{"compound": "interstitial H in the Ru(10-11) subsurface", "system": "least tightly bound of 7 adsorbed H per cell (10.6 per nm²), incorporated at its most favorable site up to 2.15 Å into the slab, with the others kept on the surface", "method": "BEEF-vdW on rescaled rev-vdW-DF2 geometries", "remark": "the same calculation in rev-vdW-DF2 missed its lab check on pure metals", "energy relative to H on the surface [eV]": 0.98}